Computed values

* wurtzite AlN, Sr replacing Al (Sr_{Al}), charge +1, spin 1, about Cs symmetry, nucleus: N with 4 Al at 1.85 to 1.90 Å, 2.78 Å from the atom with the most spin, mean of 2 alike: hybrid DFT (HSE06) isotropic hyperfine parameter A_iso of ¹⁴N 1.81 MHz, ¹⁴N dipolar HFCC A_dip (A∥ = A_iso + 2A_dip) 1.56 MHz, Voronoi atomic spin population ρ 0.053 electrons, atomic s spin population ρs (PAW sphere) 0.002 electrons, site-projected net spin of p character (PAW sphere) 0.040 electrons